DFT results

| formula | symmetry | case | method | mean radial displacement of the defect's first coordination shell (positive outward) [Å] | maximum host-atom displacement [Å] |
|---|---|---|---|---|---|
| TaNbP4 | Cm | neutral Nb-on-Ta antisite, 36-atom cell | PBE | 0.000 | 0.004 |